Computed values

Compound & Case & Functional & Remark & Nickel–carbon distance for the bond that the reaction cleaves [Å] & Mayer bond order of the reaction's scissile Ni–C bond & Hydrogen–silicon distance for the bond that the reaction cleaves [Å] & Mayer bond order of the reaction's scissile H–Si bond & d(Ni–Si) for the bond formed by the reaction [Å] & MBO of the Ni–Si bond that forms in the reaction \\
\hline
the product complex of the gas-phase silylation NiCp(NO) + SiH4 → Ni(SiH3)(NO) + CpH & singlet & ωB97X-D3(BJ) & spin-contaminated & 2.08 & 1.49 & 2.66 & 0.00 & 2.29 & 0.64 \\